Calculations on melt-quenched amorphous Co0.45B0.27Y0.18Fe0.1 with r²SCAN (remark: a learned potential made the glass) yield a harmonic heat capacity (500 K) of 0.458 J/(g K) and a harmonic heat capacity (600 K) of 0.467 J/(g K). With r2SCAN+rVV10, we obtain for amorphous C93H7 at 2.508 g/cm³ (remark: a learned potential made the glass) a harmonic heat capacity (100 K) of 0.104 J/(g K), a harmonic heat capacity (150 K) of 0.244 J/(g K), a harmonic heat capacity (200 K) of 0.411 J/(g K), a harmonic heat capacity (250 K) of 0.586 J/(g K), a harmonic heat capacity (300 K) of 0.757 J/(g K) and a harmonic heat capacity (400 K) of 1.06 J/(g K). Calculations on amorphous Si95C5 at 2.349 g/cm³ with r2SCAN+rVV10 (remark: a learned potential made the glass) yield a harmonic heat capacity (100 K) of 0.290 J/(g K), a harmonic heat capacity (150 K) of 0.456 J/(g K), a harmonic heat capacity (200 K) of 0.581 J/(g K), a harmonic heat capacity (250 K) of 0.667 J/(g K), a harmonic heat capacity (300 K) of 0.726 J/(g K) and a harmonic heat capacity (400 K) of 0.797 J/(g K). Calculations on melt-quenched amorphous Fe0.66B0.17C0.09Co0.08 with r²SCAN (remark: a learned potential made the glass) yield a harmonic heat capacity (500 K) of 0.522 J/(g K) and a harmonic heat capacity (600 K) of 0.533 J/(g K). With r2SCAN+rVV10, we obtain for glassy Si0.56Ge0.36Ca0.08O1.92 (remark: a learned potential made the glass) a harmonic heat capacity (500 K) of 0.783 J/(g K) and a harmonic heat capacity (600 K) of 0.827 J/(g K). Calculations on glassy Si0.81K0.13Ti0.06Ox with r2SCAN+rVV10 (remark: a learned potential made the glass; the cells have voids) yield a harmonic heat capacity (500 K) of 0.936 J/(g K) and a harmonic heat capacity (600 K) of 0.994 J/(g K). With r2SCAN+rVV10, we obtain for amorphous Si oxynitride with 51% N (remark: a learned potential made the glass) a harmonic heat capacity (500 K) of 0.962 J/(g K) and a harmonic heat capacity (600 K) of 1.03 J/(g K). Calculations on glassy aluminum silicon oxynitride (Al0.5Si0.5O1.597N0.102) with r2SCAN+rVV10 (remark: a learned potential made the glass) yield a harmonic heat capacity (500 K) of 0.991 J/(g K) and a harmonic heat capacity (600 K) of 1.05 J/(g K). With r2SCAN+rVV10, we obtain for glassy silicon boron oxynitride (Si0.67B0.33O1.475N0.24) (remark: a learned potential made the glass) a harmonic heat capacity (100 K) of 0.264 J/(g K), a harmonic heat capacity (150 K) of 0.416 J/(g K), a harmonic heat capacity (200 K) of 0.550 J/(g K), a harmonic heat capacity (250 K) of 0.666 J/(g K), a harmonic heat capacity (300 K) of 0.766 J/(g K) and a harmonic heat capacity (400 K) of 0.923 J/(g K). With r2SCAN+rVV10, we obtain for glassy Si0.55Mg0.45O1.55 (remark: a learned potential made the glass) a harmonic heat capacity (100 K) of 0.276 J/(g K), a harmonic heat capacity (150 K) of 0.450 J/(g K), a harmonic heat capacity (200 K) of 0.592 J/(g K), a harmonic heat capacity (250 K) of 0.706 J/(g K), a harmonic heat capacity (300 K) of 0.798 J/(g K) and a harmonic heat capacity (400 K) of 0.931 J/(g K). Calculations on melt-quenched amorphous Co0.74P0.18Zr0.08 with r²SCAN (remark: a learned potential made the glass) yield a harmonic heat capacity (100 K) of 0.232 J/(g K), a harmonic heat capacity (150 K) of 0.315 J/(g K), a harmonic heat capacity (200 K) of 0.359 J/(g K), a harmonic heat capacity (250 K) of 0.385 J/(g K), a harmonic heat capacity (300 K) of 0.401 J/(g K) and a harmonic heat capacity (400 K) of 0.417 J/(g K). With r2SCAN+rVV10, we obtain for amorphous Si61Al15Mg13B11 oxynitride with 46% N (remark: a learned potential made the glass) a harmonic heat capacity (500 K) of 1.01 J/(g K) and a harmonic heat capacity (600 K) of 1.07 J/(g K). With r2SCAN+rVV10, we obtain for amorphous Hf60Al40 oxide (remark: a learned potential made the glass) a harmonic heat capacity (500 K) of 0.415 J/(g K) and a harmonic heat capacity (600 K) of 0.432 J/(g K). With r2SCAN+rVV10, we obtain for glassy BCH (atomic ratio B:C:H = 25:48:27, ρ = 2.213 g/cm³) (remark: a learned potential made the glass; the glass is under strong stress) a harmonic heat capacity (100 K) of 0.164 J/(g K), a harmonic heat capacity (150 K) of 0.350 J/(g K), a harmonic heat capacity (200 K) of 0.558 J/(g K), a harmonic heat capacity (250 K) of 0.773 J/(g K), a harmonic heat capacity (300 K) of 0.983 J/(g K) and a harmonic heat capacity (400 K) of 1.35 J/(g K). Calculations on glassy Ge0.5Te0.3Sb0.15Sn0.05 with r2SCAN+rVV10 (remark: a learned potential made the glass) yield a harmonic heat capacity (100 K) of 0.188 J/(g K), a harmonic heat capacity (150 K) of 0.218 J/(g K), a harmonic heat capacity (200 K) of 0.232 J/(g K), a harmonic heat capacity (250 K) of 0.239 J/(g K), a harmonic heat capacity (300 K) of 0.243 J/(g K) and a harmonic heat capacity (400 K) of 0.247 J/(g K). Calculations on glassy S0.85Se0.1As0.05 with r2SCAN+rVV10 (remark: a learned potential made the glass) yield a harmonic heat capacity (500 K) of 0.611 J/(g K) and a harmonic heat capacity (600 K) of 0.620 J/(g K). Calculations on glassy hafnium aluminum oxynitride (Hf0.71Al0.29O1.129N0.484) with r2SCAN+rVV10 (remark: a learned potential made the glass) yield a harmonic heat capacity (500 K) of 0.358 J/(g K) and a harmonic heat capacity (600 K) of 0.371 J/(g K). Calculations on melt-quenched amorphous Fe0.6P0.25Ni0.15 with r²SCAN (remark: a learned potential made the glass) yield a harmonic heat capacity (100 K) of 0.254 J/(g K), a harmonic heat capacity (150 K) of 0.349 J/(g K), a harmonic heat capacity (200 K) of 0.401 J/(g K), a harmonic heat capacity (250 K) of 0.431 J/(g K), a harmonic heat capacity (300 K) of 0.449 J/(g K) and a harmonic heat capacity (400 K) of 0.469 J/(g K). With r2SCAN+rVV10, we obtain for amorphous In8Se56S36 (remark: a learned potential made the glass) a harmonic heat capacity (100 K) of 0.252 J/(g K), a harmonic heat capacity (150 K) of 0.303 J/(g K), a harmonic heat capacity (200 K) of 0.331 J/(g K), a harmonic heat capacity (250 K) of 0.347 J/(g K), a harmonic heat capacity (300 K) of 0.357 J/(g K) and a harmonic heat capacity (400 K) of 0.368 J/(g K). Calculations on amorphous Hf77La18Si5 oxide with r2SCAN+rVV10 (remark: a learned potential made the glass) yield a harmonic heat capacity (100 K) of 0.125 J/(g K), a harmonic heat capacity (150 K) of 0.183 J/(g K), a harmonic heat capacity (200 K) of 0.228 J/(g K), a harmonic heat capacity (250 K) of 0.261 J/(g K), a harmonic heat capacity (300 K) of 0.286 J/(g K) and a harmonic heat capacity (400 K) of 0.317 J/(g K). With r2SCAN+rVV10, we obtain for glassy ZnInOx (Zn:In = 74:26) (remark: a learned potential made the glass) a harmonic heat capacity (500 K) of 0.507 J/(g K) and a harmonic heat capacity (600 K) of 0.520 J/(g K). With r2SCAN+rVV10, we obtain for glassy La0.53Zr0.4Te0.07O1.73 (remark: a learned potential made the glass) a harmonic heat capacity (500 K) of 0.427 J/(g K) and a harmonic heat capacity (600 K) of 0.438 J/(g K). Calculations on glassy Si0.42Hf0.32Ge0.26Ox with r2SCAN+rVV10 (remark: a learned potential made the glass; the cells have voids) yield a harmonic heat capacity (100 K) of 0.173 J/(g K), a harmonic heat capacity (150 K) of 0.256 J/(g K), a harmonic heat capacity (200 K) of 0.323 J/(g K), a harmonic heat capacity (250 K) of 0.377 J/(g K), a harmonic heat capacity (300 K) of 0.420 J/(g K) and a harmonic heat capacity (400 K) of 0.482 J/(g K). With r2SCAN+rVV10, we obtain for glassy aluminum silicon zirconium boron oxynitride (Al0.43Si0.38Zr0.1B0.09O1.353N0.258) (remark: a learned potential made the glass) a harmonic heat capacity (500 K) of 0.909 J/(g K) and a harmonic heat capacity (600 K) of 0.965 J/(g K).